First-principles data

## Sc₄Zn₃Al in R-3m, #166
r²SCAN results
unscreened Drude plasma energy: 3.54 eV
energy of the lowest plasmon mode: 13.97 eV
opaque-surface solar absorptance α_sol: 47 %
T_vis of a 10 nm film: 25 %
hyperbolic bandwidth: 0.00 eV
mean ε2 over 800–2500 nm (interband only, no Drude term): 13

## Mg2TaIr3 in Cmmm
r²SCAN results
unscreened Drude plasma energy: 2.92 eV
smallest principal value of unscreened ħω_p: 1.97 eV
energy of the lowest plasmon mode: 18.74 eV
opaque-surface solar absorptance α_sol: 46 %
T_vis of a 10 nm film: 25 %
hyperbolic bandwidth: 0.00 eV

## CaPt₄Al₆ in P-6m2, #187
r²SCAN results
unscreened Drude plasma energy: 5.02 eV
smallest principal value of unscreened ħω_p: 3.99 eV
energy of the lowest plasmon mode: 17.66 eV
negative of the ratio of the real to the imaginary part of the permittivity at 633 nm: 0.95
opaque-surface solar absorptance α_sol: 32 %
T_vis of a 10 nm film: 38 %

## Y₄BiS₂ in Cmcm, #63
r²SCAN+rVV10 results
unscreened Drude plasma energy: 2.19 eV
smallest principal value of unscreened ħω_p: 1.84 eV
energy of the lowest plasmon mode: 14.09 eV
negative of the ratio of the real to the imaginary part of the permittivity at 633 nm: 0.07
opaque-surface solar absorptance α_sol: 51 %
T_vis of a 10 nm film: 43 %

## LaCuZnGe₂ in I-4m2, #119
r²SCAN results
unscreened Drude plasma energy: 3.70 eV
energy of the lowest plasmon mode: 14.54 eV
opaque-surface solar absorptance α_sol: 45 %
T_vis of a 10 nm film: 21 %
hyperbolic bandwidth: 0.00 eV
mean ε2 over 800–2500 nm (interband only, no Drude term): 27

## La2RuAl3 in P63/mmc
r²SCAN results
unscreened Drude plasma energy: 2.77 eV
smallest principal value of unscreened ħω_p: 2.26 eV
energy of the lowest plasmon mode: 13.66 eV
opaque-surface solar absorptance α_sol: 42 %
T_vis of a 10 nm film: 17 %
hyperbolic bandwidth: 0.00 eV

## Pd₃Pt₄In₂ in C2/m, #12
r²SCAN results
unscreened Drude plasma energy: 4.70 eV
smallest principal value of unscreened ħω_p: 4.27 eV
negative of the ratio of the real to the imaginary part of the permittivity at 633 nm: 0.50
opaque-surface solar absorptance α_sol: 33 %
T_vis of a 10 nm film: 22 %
hyperbolic bandwidth: 0.00 eV

## MnAl₃ in I4/mmm, #139
r²SCAN results
unscreened Drude plasma energy: 3.99 eV
smallest principal value of unscreened ħω_p: 3.39 eV
energy of the lowest plasmon mode: 17.28 eV
opaque-surface solar absorptance α_sol: 39 %
T_vis of a 10 nm film: 12 %
hyperbolic bandwidth: 0.00 eV

## Pd₃Cu₃Au₂ in Pmmm, #47
r²SCAN results
unscreened Drude plasma energy: 6.20 eV
smallest principal value of unscreened ħω_p: 6.08 eV
negative of the ratio of the real to the imaginary part of the permittivity at 633 nm: 0.54
opaque-surface solar absorptance α_sol: 33 %
T_vis of a 10 nm film: 29 %
hyperbolic bandwidth: 0.00 eV

## Nb3MnGa2C2 in P3m1
r²SCAN results
unscreened Drude plasma energy: 3.35 eV
smallest principal value of unscreened ħω_p: 2.02 eV
energy of the lowest plasmon mode: 19.70 eV
opaque-surface solar absorptance α_sol: 46 %
T_vis of a 10 nm film: 23 %
hyperbolic bandwidth: 0.00 eV

## Ba₂Au₆InSi in R-3m, #166
r²SCAN results
unscreened Drude plasma energy: 3.94 eV
smallest principal value of unscreened ħω_p: 3.27 eV
energy of the lowest plasmon mode: 9.20 eV
negative of the ratio of the real to the imaginary part of the permittivity at 633 nm: 0.61
opaque-surface solar absorptance α_sol: 38 %
T_vis of a 10 nm film: 36 %

## YPd3Cu2 in P6/mmm
r²SCAN results
unscreened Drude plasma energy: 4.53 eV
smallest principal value of unscreened ħω_p: 3.99 eV
energy of the lowest plasmon mode: 8.08 eV
negative of the ratio of the real to the imaginary part of the permittivity at 633 nm: 0.22
opaque-surface solar absorptance α_sol: 37 %
T_vis of a 10 nm film: 21 %

## MgRuAl₁₁ in C2/m, #12
r²SCAN results
unscreened Drude plasma energy: 5.36 eV
smallest principal value of unscreened ħω_p: 4.50 eV
energy of the lowest plasmon mode: 16.36 eV
negative of the ratio of the real to the imaginary part of the permittivity at 633 nm: 0.51
opaque-surface solar absorptance α_sol: 25 %
T_vis of a 10 nm film: 11 %

## TiCuAuZn in F-43m, #216
r²SCAN results
unscreened Drude plasma energy: 3.76 eV
energy of the lowest plasmon mode: 13.54 eV
interband threshold energy E_ib: 0.46 eV
opaque-surface solar absorptance α_sol: 48 %
T_vis of a 10 nm film: 37 %
mean ε2 over 800–2500 nm (interband only, no Drude term): 33

## Cu5Ga3 in Cmcm
r²SCAN results
unscreened Drude plasma energy: 7.02 eV
smallest principal value of unscreened ħω_p: 6.21 eV
energy of the lowest plasmon mode: 14.41 eV
negative of the ratio of the real to the imaginary part of the permittivity at 633 nm: 0.62
opaque-surface solar absorptance α_sol: 27 %
T_vis of a 10 nm film: 18 %

## BaPt₂B in Ima2, #46
r²SCAN results
unscreened Drude plasma energy: 3.17 eV
smallest principal value of unscreened ħω_p: 2.43 eV
energy of the lowest plasmon mode: 18.28 eV
negative of the ratio of the real to the imaginary part of the permittivity at 633 nm: 0.11
opaque-surface solar absorptance α_sol: 51 %
T_vis of a 10 nm film: 38 %

## SrPt₂B in P6₂22, #180
r²SCAN results
unscreened Drude plasma energy: 2.90 eV
smallest principal value of unscreened ħω_p: 2.21 eV
energy of the lowest plasmon mode: 10.19 eV
negative of the ratio of the real to the imaginary part of the permittivity at 633 nm: 0.15
opaque-surface solar absorptance α_sol: 45 %
T_vis of a 10 nm film: 31 %

## SrRh₄As₁₂ in Im-3, #204
r²SCAN results
unscreened Drude plasma energy: 2.13 eV
energy of the lowest plasmon mode: 18.32 eV
opaque-surface solar absorptance α_sol: 55 %
T_vis of a 10 nm film: 21 %
mean ε2 over 800–2500 nm (interband only, no Drude term): 13

## ScZrSe₂ in Imm2, #44
r²SCAN results
unscreened Drude plasma energy: 2.09 eV
smallest principal value of unscreened ħω_p: 1.40 eV
energy of the lowest plasmon mode: 19.30 eV
opaque-surface solar absorptance α_sol: 59 %
T_vis of a 10 nm film: 38 %
hyperbolic bandwidth: 0.01 eV

## MnRu in Pm-3m
r²SCAN results
unscreened Drude plasma energy: 6.28 eV
energy of the lowest plasmon mode: 9.59 eV
opaque-surface solar absorptance α_sol: 38 %
T_vis of a 10 nm film: 19 %
mean ε2 over 800–2500 nm (interband only, no Drude term): 32

## EuCo₂P₂ in I4/mmm, #139
r²SCAN results
unscreened Drude plasma energy: 3.91 eV
smallest principal value of unscreened ħω_p: 3.50 eV
energy of the lowest plasmon mode: 17.32 eV
opaque-surface solar absorptance α_sol: 46 %
T_vis of a 10 nm film: 34 %
hyperbolic bandwidth: 0.00 eV

## La₆Ag₅Sn in Immm, #71
r²SCAN results
unscreened Drude plasma energy: 2.60 eV
smallest principal value of unscreened ħω_p: 2.41 eV
energy of the lowest plasmon mode: 11.10 eV
negative of the ratio of the real to the imaginary part of the permittivity at 633 nm: 0.35
opaque-surface solar absorptance α_sol: 42 %
T_vis of a 10 nm film: 37 %

## HfZr₂NiCu₂Al₃ in Amm2, #38
r²SCAN results
unscreened Drude plasma energy: 2.44 eV
smallest principal value of unscreened ħω_p: 1.61 eV
energy of the lowest plasmon mode: 15.80 eV
opaque-surface solar absorptance α_sol: 43 %
T_vis of a 10 nm film: 23 %
hyperbolic bandwidth: 0.00 eV

## Ti₄RhPd₃ in P4/mmm, #123
r²SCAN results
unscreened Drude plasma energy: 4.19 eV
smallest principal value of unscreened ħω_p: 3.38 eV
energy of the lowest plasmon mode: 11.11 eV
negative of the ratio of the real to the imaginary part of the permittivity at 633 nm: 0.28
opaque-surface solar absorptance α_sol: 38 %
T_vis of a 10 nm film: 29 %